1. zircon-type EuCrO<sub>4</sub>, (110) slab, 10.3-Å-thick slab: r²SCAN surface energy σ 0.62 J m⁻²
2. NbPo2H (R3m), sheet, 1 layer: r2SCAN+D3(BJ) cleaving energy 0.46 J m⁻²
3. Pd2AgCuIn (R3m), Bi substituting for Ag, 1 in 7: HISS electronic density of states near the Fermi level (within about 0.4 eV) 0.282 states/eV per atom
4. YSc<sub>2</sub>Al<sub>6</sub> (P6/mmm), (10-10) slab, 20.1-Å-thick slab: HSE12s electronic density of states near the Fermi level (within about 0.2 eV) 0.374 states/eV per atom
5. Pt3TeSSe4 (P3m1): rVV10 electronic density of states near the Fermi level (within about 0.4 eV) 0.311 states/eV per atom
6. TaCrN (P31m), (10-10) slab, 8.7-Å-thick slab: r2SCAN+rVV10 (remark: doubtful: it includes the strain energy of another functional's geometry) surface energy σ 2.65 J m⁻²
7. SrRuSi<sub>2</sub>, (010) surface slab, ≈8-Å-thick layer with the outermost Ru substituted by Os, indices in the ordered crystal's lattice basis: GGA-PBEsol vacuum work function 3.65 eV
8. 6R-TaS2 (R3m), Te substituting for Ta (site 2 of 2), 1 in 8: HSE06 electronic density of states near the Fermi level (within about 0.4 eV) 0.330 states/eV per atom
9. AlGa3Se2S2Te2 (P1): SevenNet-0 (machine-learned potential) Voigt–Reuss–Hill shear modulus 12.34 GPa, E<sub>VRH</sub> 30.44 GPa, largest normal-mode wavenumber at the simulation cell's Brillouin-zone center 378.2 cm-1, excess enthalpy over a mechanical mixture of Cc Ga<sub>2</sub>SeSTe and Cc Al<sub>2</sub>SeSTe -1.800 meV per atom, ν (Hill average) 0.233, longitudinal wave speed c<sub>L</sub> in a polycrystal 2.930 km/s
10. SrTlO<sub>2</sub>Br (P2<sub>1</sub>/m), (010) slab, 6.5-Å-thick slab: TASK theoretical E<sub>g</sub>^dir 3.301 eV
11. RuIrS4 (P21/c): r²SCAN ρ 7.689 g/cm3, avg. NN distance r<sub>NN</sub> 2.335 Å, a-axis length 5.667 Å, b-axis length 5.666 Å, c lattice constant 5.671 Å, β angle of the conventional unit cell 90.52 degrees
12. ordered Mg<sub>0.5</sub>Zn<sub>1.5</sub>RhSi (P3m1): LDA electronic density of states near the Fermi level (within about 0.4 eV) 0.208 states/eV per atom
13. Cu<sub>4</sub>SnSb (F-43m), Mg atom occupying a Sn lattice site, sublattice concentration 1/4: r²SCAN substitution energy E<sub>sub</sub> -1.44 eV
14. Ra<sub>2</sub>TeH<sub>2</sub>, (101) surface slab, ≈8-Å-thick layer with the outermost H substituted by I, indices in the ordered crystal's lattice basis: r²SCAN conduction band minimum below the vacuum level 1.67 eV
15. Hf<sub>2</sub>GaC (R-3m), (11-20) slab, 4.9-Å-thick slab: r2SCAN+SOC electronic density of states near the Fermi level (within about 0.2 eV) 0.648 states/eV per atom
16. Hf7ZrN8 (P-1), C substituting for N (site 3 of 4), 1 in 16: r²SCAN a-axis length 3.210 Å, b-axis length 7.179 Å, c lattice constant 8.501 Å, mean dopant–neighbour distance over the 6 closest atoms 2.248 Å, relative change in volume per atom 0.511 %
17. Mg12La6Zn6AsP17 (P31m): DSH+SOC theoretical width of the largest electronic gap close to E<sub>F</sub> 1.092 eV, theoretical HOMO-LUMO gap 1.092 eV
18. Y2PTe (R-3m): HSE12s electronic density of states near the Fermi level (within about 0.4 eV) 0.322 states/eV per atom
19. Nb6VPt (I4/mmm), neutral Nb-on-Pt antisite, 32-atom cell, from the pure elements: r2SCAN-L (remark: doubtful: it includes the strain energy of another functional's geometry) energy of formation 1.03 eV
20. thortveitite (Sc<sub>2</sub>Si<sub>2</sub>O<sub>7</sub>), Mn atom occupying a Sc lattice site, sublattice concentration 1/6: HSE06 theoretical width of the largest electronic gap close to E<sub>F</sub> 3.146 eV, theoretical HOMO-LUMO gap 3.146 eV, net magnetic moment of the simulation cell (spin only) 4 Bohr magnetons, maximum local spin moment 3.795 Bohr magnetons
21. K2NaInI4 (P2/m), Br substituting for I (next to 1 In, 3 K and 2 Na), 12.5% Br: TASK theoretical width of the largest electronic gap close to E<sub>F</sub> 4.346 eV, theoretical HOMO-LUMO gap 4.346 eV
22. Fe<sub>2</sub>Ge, (110) surface slab, ≈11 Å thick, Fe → Co substitution at the outermost Fe sites: HSE06 vacuum work function 4.46 eV
23. FePdSb<sub>4</sub> (P2<sub>1</sub>/c), (010) slab, 9.5-Å-thick slab: MACE-MPA-0 (machine-learned potential) (remark: doubtful: the cells may differ in a second way, such as a distortion that only some of them made, so their differences needn't come from the stated change) surface energy σ 0.44 J m⁻²
24. Zr<sub>4</sub>AsSe<sub>3</sub>S<sub>2</sub> (C2/m): optB86b-vdW theoretical bandgap energy 0.00 eV